Calculated properties

Compound & System & Functional & Remark & Energy relative to bulk rutile (P42/mnm) and isolated H$_2$O at 0 K [meV per cation] & ΔE$_{bulk}$ of the parent crystal vs. rutile (P42/mnm) [meV per cation] \\
\hline
unsupported (001) thin film of I41/amd anatase TiO$_2$ with a thickness of 6 metal-atom layers & 2×2 lateral supercell (A = 57 Å²), top and bottom surfaces each carrying 3 H$_2$O & r2SCAN on r2SCAN+rVV10 geometries & not checked against measurements; these methods wrongly put other TiO2 phases below rutile & 6.8 & -42.5 \\